{"formula": "Sr4Pd2Au", "sg": "R3m", "case": "R3m order with 50% unlike pairs", "xc": "PET-OMat-S (machine-learned potential)", "relative energy vs. the R-3m ordering with 100% heteroatomic pairs [meV/atom]": -6.109}
{"formula": "VFe4AlSi2", "sg": "R3m, rhombohedral", "case": "R3m configuration, 50% heteroatomic pairs", "xc": "DFT-PBEsol", "relative energy vs. the R-3m ordering with 100% heteroatomic pairs [meV/atom]": 28.52}